First-principles data

| Crystal | Space group | Method | Energy above the convex hull [meV atom⁻¹] | Cohesive energy (E_coh) [eV atom⁻¹] | Mass density [g cm⁻³] | ΔEf with SOC [eV atom⁻¹] |
|---|---|---|---|---|---|---|
| LaCuW2O8 | P-1, triclinic | r²SCAN | 26 | 6.33 | 6.93 | -2.445 |